First-principles data

According to GGA-PBE, Hf1 Pt2 S6 (C2/m, No. 12) has a reciprocal of the direction-averaged inverse hole effective mass of 1.091 mₑ.

At the mBJ level, Al5 B2 P7 (Imm2, No. 44) (-1.5% biaxial strain in the (001) plane) shows a reciprocal of the direction-averaged inverse hole effective mass of 0.467 mₑ.

At the GGA-PBE level, Ba2 Nb1 O6 Sc1 (Amm2, No. 38) (remark: doubtful) shows a reciprocal of the direction-averaged inverse hole effective mass of 1.661 mₑ.

At the GGA-PBE level, ScBiAl2O6 (R3) (-0.8% uniaxial strain along [1-100]) (remark: doubtful) shows a reciprocal of the direction-averaged inverse hole effective mass of 1.671 mₑ.

At the LDA level, GaAs (F-43m) (on the lattice of GaP) shows a reciprocal of the direction-averaged inverse hole effective mass of 0.140 mₑ. Experiment gives unstrained GaAs (F-43m) a hole mass of 0.5 m_e (averaged).

According to PBE+D3, ordered AlP0.5As0.25Sb0.25 (Cm, No. 8) has a reciprocal of the direction-averaged inverse hole effective mass of 0.252 mₑ.

At the SCAN level, Ti4PdPt3Sn4 (P-43m) shows a reciprocal of the direction-averaged inverse hole effective mass of 0.723 mₑ.

At the GGA-PBEsol level, Al5 B1 N5 P1 (P3m1, No. 156) (+1.6% uniaxial strain along [0001]) shows a reciprocal of the direction-averaged inverse hole effective mass of 0.392 mₑ.

According to GGA-PBEsol, corundum-type Ga2O3 has a reciprocal of the direction-averaged inverse hole effective mass of 1.378 mₑ.

According to GGA-PBE, beta-K2CO3 (+1.5% uniaxial strain along [010], other dimensions held) (remark: doubtful) has a reciprocal of the direction-averaged inverse hole effective mass of 4.506 mₑ.

At the rev-vdW-DF2 level, Cd1 Ge1 O4 Sn2 (Cm, No. 8) (remark: doubtful) shows a reciprocal of the direction-averaged inverse hole effective mass of 1.663 mₑ.

At the GGA-PBE level, CdHgIn2Al2O8 (Pm) (-1.6% biaxial strain in the (001) plane) (remark: doubtful) shows a reciprocal of the direction-averaged inverse hole effective mass of 1.912 mₑ.

At the GGA-PBE level, Li3Sb (Fm-3m) shows a reciprocal of the direction-averaged inverse hole effective mass of 0.285 mₑ.

At the LDA level, C5 Si3 Ti2 (P3m1, No. 156) (-1% uniaxial strain along [0001]) (remark: doubtful) shows a reciprocal of the direction-averaged inverse hole effective mass of 0.850 mₑ.

At the LDA level, Cl2 O2 Ti1 Zn1 (Pmm2, No. 25) (remark: doubtful) shows a reciprocal of the direction-averaged inverse hole effective mass of 2.282 mₑ.

At the PBE+D3(BJ) level, cinnabar (HgS) (P3221) (-3% biaxial strain in the (0001) plane, other dimensions held) shows a reciprocal of the direction-averaged inverse hole effective mass of 1.344 mₑ, a strain energy per atom of 7.978 meV atom⁻¹ and a direction-averaged in-plane stress σ_ip (positive for tension) of -1.923 GPa.

At the LAK level, Mg1 S2 Se1 Zn2 (P3m1, No. 156) shows a reciprocal of the direction-averaged inverse hole effective mass of 0.459 mₑ.

At the GGA-PBE level, BaSnHfTiO6 (F-43m) shows a reciprocal of the direction-averaged inverse hole effective mass of 0.865 mₑ.

At the GGA-PBE level, Ba1 Br6 Cs4 (R-3c, No. 167) (+1.2% uniaxial strain along [11-20]) (remark: doubtful) shows a reciprocal of the direction-averaged inverse hole effective mass of 2.358 mₑ.

According to GGA-PBEsol, Ba3ZrHf2O9 (P4/mmm) (on the lattice of Ba3ZrTi2O9) (remark: doubtful) has a reciprocal of the direction-averaged inverse hole effective mass of 1.141 mₑ.

According to GGA-PBE, Pb1 S2 Se1 Zn2 (P3m1, No. 156) has a reciprocal of the direction-averaged inverse hole effective mass of 1.883 mₑ.

At the r2SCAN+D3(BJ) level, C1 Ca1 O3 (Pnma, No. 62) (remark: doubtful) shows a reciprocal of the direction-averaged inverse hole effective mass of 2.778 mₑ.

According to GGA-PBE, Pb2ZnSTe2 (P3m1) has a reciprocal of the direction-averaged inverse hole effective mass of 0.521 mₑ.

According to rVV10, ordered Sn0.25Ge0.75Te0.25Se0.75 (Pm, No. 6) (+0.8% biaxial strain in the (001) plane) has a reciprocal of the direction-averaged inverse hole effective mass of 0.429 mₑ.